## L12 MnPt3 [Pm-3m]
GGA-PBE results
mean density of states in a window of roughly ±0.4 eV centred on EF: 0.816 states/eV per atom
spin polarization around the Fermi energy: 27.68 %
largest single-site spin moment (m_max): 3.779 Bohr magnetons
observed: ordered moment 3.6 μB (Cu3Au type, for Mn, 77 K, neutron diffraction and magnetization)

## IrTiO4 [Cmmm], neutral v_O (next to 1 Ir and 2 Ti), simulation box of 24 atoms
LDA results
mean density of states in a window of roughly ±0.4 eV centred on EF: 0.427 states/eV per atom

## NiAs-type MoN [P63/mmc]
GGA-PBE results
mean density of states in a window of roughly ±0.4 eV centred on EF: 0.729 states/eV per atom

## Pt3TeSe5 [Cm], neutral Te_Se (site 3 of 5), simulation box of 27 atoms
PBE+D3(BJ) results
mean density of states in a window of roughly ±0.4 eV centred on EF: 0.301 states/eV per atom

## AlWNbC [P63mc], neutral Al_W, simulation box of 32 atoms
GGA-PBEsol results
mean density of states in a window of roughly ±0.4 eV centred on EF: 0.420 states/eV per atom

## MoTaS3Se [P3m1]
rev-vdW-DF2 results
remark: doubtful
mean density of states in a window of roughly ±0.4 eV centred on EF: 0.347 states/eV per atom

## Sn3CuAu2 [P-3m1]
GGA-PBEsol results
mean density of states in a window of roughly ±0.4 eV centred on EF: 0.363 states/eV per atom

## Be3CuO4 [Amm2], N substituting for O (next to 4 Be), 1 in 16
GGA-PBEsol results
mean density of states in a window of roughly ±0.4 eV centred on EF: 0.473 states/eV per atom
cell spin magnetic moment: 0.002 Bohr magnetons
largest single-site spin moment (m_max): 0.003 Bohr magnetons

## CaHfAs2 [R-3m], W substituting for Hf, under -0.5% of biaxial strain in the (0001) plane ({111} on the underlying cubic axes), 1 in 7
GGA-PBE results
mean density of states in a window of roughly ±0.4 eV centred on EF: 0.291 states/eV per atom

## ZrN [P63/mmc], neutral C_i, simulation box of 36 atoms
LDA results
mean density of states in a window of roughly ±0.4 eV centred on EF: 0.278 states/eV per atom

## TaWN2 [Pmm2], O substituting for N (next to 6 Ta), 1 in 12
r²SCAN results
mean density of states in a window of roughly ±0.4 eV centred on EF: 0.415 states/eV per atom

## CrFeB4 [P-6m2], Mn substituting for Fe, 1 in 4
WC results
mean density of states in a window of roughly ±0.4 eV centred on EF: 0.461 states/eV per atom
cell spin magnetic moment: 0.001 Bohr magnetons
largest single-site spin moment (m_max): 0.000 Bohr magnetons

## NiAs-type NiTe [P63/mmc], Cu substituting for Ni, under +0.5% of biaxial strain in the (0001) plane, 1 in 16
rev-vdW-DF2 results
mean density of states in a window of roughly ±0.4 eV centred on EF: 0.606 states/eV per atom

## Pt [R-3m], neutral v_Pt, +2.4% biaxial strain in the (111) plane, 27-atom supercell
GGA-PBE results
mean density of states in a window of roughly ±0.4 eV centred on EF: 1.430 states/eV per atom

## Al [R-3m]
WC results
mean density of states in a window of roughly ±0.4 eV centred on EF: 0.242 states/eV per atom

## TaCr3CN3 [P3m1], P_C, 1 in every 4 substituted
LDA results
mean density of states in a window of roughly ±0.4 eV centred on EF: 0.481 states/eV per atom
cell spin magnetic moment: 0.000 Bohr magnetons
largest single-site spin moment (m_max): 0.000 Bohr magnetons

## W3NbSe8 [Pmm2], neutral v_Se (site 2 of 4), simulation box of 24 atoms
r2SCAN+D3(BJ) results
mean density of states in a window of roughly ±0.4 eV centred on EF: 0.180 states/eV per atom

## RhO2 [P42/mnm], neutral v_Rh, simulation box of 24 atoms
GGA-PBEsol results
mean density of states in a window of roughly ±0.4 eV centred on EF: 0.670 states/eV per atom

## NaSb2 [Fd-3m]
r²SCAN results
remark: doubtful
mean density of states in a window of roughly ±0.4 eV centred on EF: 0.222 states/eV per atom

## PbSn2La [P4/mmm]
revPBE results
mean density of states in a window of roughly ±0.4 eV centred on EF: 0.604 states/eV per atom

## hexagonal diamond Sn, Sb_Sn, 1 in every 36 substituted
GGA-PBEsol results
mean density of states in a window of roughly ±0.4 eV centred on EF: 0.248 states/eV per atom

## In2B4N3P3 [Cm]
LDA results
mean density of states in a window of roughly ±0.4 eV centred on EF: 0.175 states/eV per atom

## IrNiCu [P3m1]
SCAN results
mean density of states in a window of roughly ±0.4 eV centred on EF: 0.740 states/eV per atom
spin polarization around the Fermi energy: -11.88 %
largest single-site spin moment (m_max): 0.771 Bohr magnetons

## AlNi [R-3m], Fe_Ni, +1.6% (0001) biaxial strain ({111} of the parent cubic lattice), 1 out of 16 replaced
GGA-PBE results
mean density of states in a window of roughly ±0.4 eV centred on EF: 0.532 states/eV per atom
spin polarization around the Fermi energy: -8.05 %
cell spin magnetic moment: 1.879 Bohr magnetons
largest single-site spin moment (m_max): 1.892 Bohr magnetons